Calculated properties

MgCd5ZnTe7 [R3m] was studied in PET-OMAD-S (machine-learned potential), where its G_Hill equals 13.57 GPa, its E_VRH equals 36.60 GPa, its C11 equals 61.24 GPa, its C12 equals 30.10 GPa, its C13 equals 27.61 GPa and its C33 equals 68.26 GPa. BaGa6 [Cmcm] was studied in PET-OMAD-S (machine-learned potential), where its G_Hill equals 16.77 GPa, its E_VRH equals 45.23 GPa, its ν (Hill average) equals 0.348, its polycrystalline longitudinal sound velocity equals 3.420 km/s, its aggregate shear-wave velocity VS equals 1.650 km/s and its ΘD (elastic) equals 198.9 K. CsNa₂BiSe₄ [I4̄2m] was studied in DFT (PBEsol), where its G_Hill equals 6.32 GPa, its E_VRH equals 16.91 GPa, its C11 equals 36.20 GPa, its C12 equals 18.75 GPa and its C13 equals 10.23 GPa. Within SevenNet-l3i5 (machine-learned potential), TiTa2Al2 [P4/mbm] is found to have a G_Hill of 58.06 GPa, an E_VRH of 154.8 GPa, a C11 of 211.1 GPa, a C12 of 112.3 GPa, a C13 of 140.7 GPa and a C33 of 184.6 GPa. BiAlO₃ [P2₁/m] was studied in DFT (PBEsol), where its G_Hill equals 43.58 GPa, its E_VRH equals 109.0 GPa, its ν (Hill average) equals 0.250, its polycrystalline longitudinal sound velocity equals 4.250 km/s and its aggregate shear-wave velocity VS equals 2.453 km/s. Within SevenNet-0+D3(BJ) (machine-learned potential), C₆H₆Ga₂F₂O₄ [P1̄] is found to have a G_Hill of 10.47 GPa, an E_VRH of 27.12 GPa and a ν (Hill average) of 0.295. Within PET-OMat-S (machine-learned potential), Rh₂Ni₃ [I4/mmm] is found to have a G_Hill of 92.68 GPa, an E_VRH of 242.4 GPa, a C11 of 347.4 GPa, a C12 of 127.5 GPa, a C13 of 177.8 GPa and a C33 of 243.8 GPa. Within PET-OMat-S (machine-learned potential), MnFeGe₂ [P4/mmm] is found to have a G_Hill of 49.66 GPa, an E_VRH of 136.2 GPa, a C11 of 239.9 GPa, a C12 of 160.5 GPa, a C13 of 131.7 GPa and a C33 of 263.4 GPa. Sc₃AuO₆ [P1̄] was studied in MACE-MPA-0 (machine-learned potential), where its G_Hill equals 61.22 GPa, its E_VRH equals 159.6 GPa, its ν (Hill average) equals 0.304, its polycrystalline longitudinal sound velocity equals 6.027 km/s, its aggregate shear-wave velocity VS equals 3.200 km/s and its ΘD (elastic) equals 466.6 K. PdNi2Ge4 [R-3m] was studied in PET-OMat-S (machine-learned potential), where its G_Hill equals 47.80 GPa, its E_VRH equals 126.9 GPa, its C11 equals 172.1 GPa, its C12 equals 111.4 GPa, its C13 equals 75.84 GPa and its C33 equals 232.2 GPa. Within PET-OMat-S (machine-learned potential), Ca2PdGa3Al4 [P-4m2] is found to have a G_Hill of 27.00 GPa, an E_VRH of 70.65 GPa, a C11 of 91.40 GPa, a C12 of 35.79 GPa, a C13 of 47.08 GPa and a C33 of 118.3 GPa. Within PET-OMat-S (machine-learned potential), Pd₅Ag₂Se [I4mm] is found to have a G_Hill of 24.13 GPa, an E_VRH of 67.53 GPa, a C11 of 116.2 GPa, a C12 of 105.5 GPa, a C13 of 96.32 GPa and a C33 of 196.7 GPa.